We ran DFT (PBEsol) on the band of the wag of BH2 bonded to Ge and Si (mixed with the bend of SiH bonded to B and two Si; the higher in wavenumber of 2 such; one mode per cell) at the reacting site after the step BH3(g) → BH2* + H* (at the two atoms of one dimer (bare Si and bare Ge)) on Si(001)-(2×1) slab with the remaining surface sites passivated by hydrogen (supercell cross-section 2.4 nm²) (remark: the product may have lower forms) and found that its harmonic wavenumber is 727 cm⁻¹.

We ran PBEsol at r2SCAN's lattice on the V_O–B_Si center in α-quartz silica (space group P3221) (charge +1, C1 symmetry, local vibrational mode: the highest of 4, mainly a stretch of O-B) (remark: its lab check passed, but had no case like this) and found that its harmonic wavenumber is 1369 cm⁻¹.